Q: What does DFT (r2SCAN) give for the (101) surface of VMo4Si3 (I4/mcm) (8.6 Å film)?
A: The electronic density of states near the Fermi level (within about 0.2 eV) is 0.755 states/eV per atom.

Task: estimate the HISS result for the (1 1 0) facet of RhZnSn (F$\bar{4}$3m, No. 216) (6.4 Å thick film) (remark: doubtful).
Answer: electronic density of states near the Fermi level (within about 0.2 eV) 0.621 states/eV per atom

Task: estimate the TASK result for Ag$_4$Al (I4/m, No. 87).
Answer: electronic density of states near the Fermi level (within about 0.2 eV) 0.254 states/eV per atom

Q: What does AM05 give for a (010)-oriented film of Mg$_2$ZnSi (~8 Å thick, indexed on the ordered crystal's axes, outermost Mg replaced by Cd)?
A: The electronic density of states near the Fermi level (within about 0.2 eV) is 0.426 states/eV per atom.

Q: What does DFT-PBEsol give for the (010) surface of SnSi3C (Imm2) (5.6 Å film)?
A: The electronic density of states near the Fermi level (within about 0.2 eV) is 0.292 states/eV per atom.

Q: What does DFT-PBEsol give for the (0 1 0) facet of Ba$_5$RhAu$_2$ (Pbam, No. 55) (13.4 Å thick film)?
A: The electronic density of states near the Fermi level (within about 0.2 eV) is 0.805 states/eV per atom.

Q: What does vdW-DF-cx give for a sheet of IrNi3Se8 (P-3m1) (3 layers)?
A: The electronic density of states near the Fermi level (within about 0.2 eV) is 0.420 states/eV per atom.

Q: What does DFT (r2SCAN) give for the (110) surface of YPtGa4 (Cmcm) (12.2 Å film)?
A: The electronic density of states near the Fermi level (within about 0.2 eV) is 0.376 states/eV per atom.

Q: What does DFT (r2SCAN) give for a (001) film of La3RhSe2 (about 9 Å thick (on the ordered crystal's own axes))?
A: The electronic density of states near the Fermi level (within about 0.2 eV) is 0.763 states/eV per atom.

Task: estimate the DFT-PBEsol result for the (1 1 0) facet of MoRuAl (I4mm, No. 107) (8.3 Å thick film).
Answer: electronic density of states near the Fermi level (within about 0.2 eV) 0.594 states/eV per atom

Q: What does DFT-PBEsol give for the (0 0 1) facet of Ta$_5$Ru$_6$Ni (Immm, No. 71) (12.8 Å thick film)?
A: The electronic density of states near the Fermi level (within about 0.2 eV) is 0.732 states/eV per atom.

Task: estimate the HSE12s result for the (1 1 0) facet of La$_2$RhSn$_4$ (Amm2, No. 38) (6.5 Å thick film).
Answer: electronic density of states near the Fermi level (within about 0.2 eV) 0.276 states/eV per atom

Q: What does HSEsol give for trinickel boride (Ni$_3$B) (Cmcm, No. 63)?
A: The electronic density of states near the Fermi level (within about 0.2 eV) is 0.381 states/eV per atom.

Q: What does vdW-DF2 give for a freestanding sheet of V$_2$S (P4/nmm, No. 129) (layer count 3)?
A: The electronic density of states near the Fermi level (within about 0.2 eV) is 0.734 states/eV per atom.

Task: estimate the DFT-PBEsol result for the (0 0 1) facet of La$_3$FeC$_3$ (Cmcm, No. 63) (5.4 Å thick film).
Answer: electronic density of states near the Fermi level (within about 0.2 eV) 0.746 states/eV per atom, spin polarisation in the vicinity of the Fermi level 25.93 % and maximum atom-resolved spin moment 0.515 μB

Q: What does DFT-PBEsol give for a (10-11) film of Ta2W3Mo2 (about 11 Å thick (on the ordered crystal's own axes), with Al for the outermost Ta)?
A: The electronic density of states near the Fermi level (within about 0.2 eV) is 0.597 states/eV per atom.

Task: estimate the r2SCAN+SOC result for the (11$\bar{2}$0) facet of LaHfAu$_2$Ga$_2$ (P$\bar{6}$m2, No. 187) (4.4 Å thick film).
Answer: electronic density of states near the Fermi level (within about 0.2 eV) 1.074 states/eV per atom

Task: estimate the DFT (r2SCAN) result for the (11$\bar{2}$0) facet of K$_2$MgCoH$_6$ (P$\bar{3}$m1, No. 164) (5.7 Å thick film).
Answer: electronic density of states near the Fermi level (within about 0.2 eV) 0.430 states/eV per atom

Q: What does hybrid DFT (HSE06) give for the (1 1 0) facet of FeZn (P4/mmm, No. 123) (5.4 Å thick film) (remark: doubtful: the cells may be in different spin or electronic states, so their differences needn't come from the stated change)?
A: The electronic density of states near the Fermi level (within about 0.2 eV) is 0.228 states/eV per atom, the spin polarisation in the vicinity of the Fermi level is 3.59 % and the maximum atom-resolved spin moment is 3.213 μB.

Q: What does DFT-PBEsol give for the (11$\bar{2}$0) facet of PdNi$_6$ (R$\bar{3}$m, No. 166) (6.3 Å thick film)?
A: The electronic density of states near the Fermi level (within about 0.2 eV) is 1.714 states/eV per atom, the spin polarisation in the vicinity of the Fermi level is -77.50 % and the maximum atom-resolved spin moment is 0.839 μB.

Q: What does SG4 give for TaRu$_5$ (P$\bar{6}$2m, No. 189)?
A: The electronic density of states near the Fermi level (within about 0.2 eV) is 1.066 states/eV per atom.

Q: What does DFT (r2SCAN) give for the (10$\bar{1}$1) facet of YAlSi$_2$ (P$\bar{3}$m1, No. 164) (6.7 Å thick film)?
A: The electronic density of states near the Fermi level (within about 0.2 eV) is 0.556 states/eV per atom.

Q: What does DFT-PBEsol give for Ag5Al (P-3m1)?
A: The electronic density of states near the Fermi level (within about 0.2 eV) is 0.268 states/eV per atom.

Q: What does r2SCAN+SOC give for the (0 1 0) facet of Au$_3$GaSn (P2$_1$/m, No. 11) (8.4 Å thick film)?
A: The electronic density of states near the Fermi level (within about 0.2 eV) is 0.352 states/eV per atom.

Q: What does DFT-PBEsol give for CrAl$_4$ (I4/m, No. 87)?
A: The electronic density of states near the Fermi level (within about 0.2 eV) is 0.461 states/eV per atom, the spin polarisation in the vicinity of the Fermi level is -14.80 %, the polycrystalline shear modulus in the Voigt-Reuss-Hill approximation is 28.77 GPa, the Hill-averaged Young's modulus is 79.88 GPa, the second-order elastic constant C$_{11}$ is 152.7 GPa and the second-order elastic constant C$_{12}$ is 108.0 GPa.

Q: What does r2SCAN+rVV10 give for the (0 0 1) facet of Ru$_4$Ni$_3$ (C2/m, No. 12) (22.8 Å thick film)?
A: The electronic density of states near the Fermi level (within about 0.2 eV) is 1.079 states/eV per atom.

Task: estimate the hybrid DFT (HSE06) result for a (110) film of Mg2Sc3Ni2 (about 11 Å thick (on the ordered crystal's own axes), with In for the outermost Mg).
Answer: electronic density of states near the Fermi level (within about 0.2 eV) 0.514 states/eV per atom and maximum atom-resolved spin moment 0.512 μB

Task: estimate the DFT (r2SCAN) result for a (010)-oriented film of Ni$_3$AsS (thickness t ≈ 13 Å (ordered-cell indices)).
Answer: electronic density of states near the Fermi level (within about 0.2 eV) 0.735 states/eV per atom

Task: estimate the rev-vdW-DF2 result for CaSc$_2$Pt$_3$ (P4/mmm, No. 123).
Answer: electronic density of states near the Fermi level (within about 0.2 eV) 0.552 states/eV per atom

Task: estimate the rVV10 result for Nb2RhAu2 (Immm).
Answer: electronic density of states near the Fermi level (within about 0.2 eV) 0.714 states/eV per atom

Task: estimate the DFT-PBEsol result for the (11$\bar{2}$0) facet of hafnium indium carbide (Hf$_2$InC) (R3m, No. 160) (9.8 Å thick film).
Answer: electronic density of states near the Fermi level (within about 0.2 eV) 0.704 states/eV per atom

Q: What does DFT-PBEsol give for the (1 0 0) facet of Mg$_5$LaY$_2$ (I4/mmm, No. 139) (7.9 Å thick film)?
A: The electronic density of states near the Fermi level (within about 0.2 eV) is 1.153 states/eV per atom.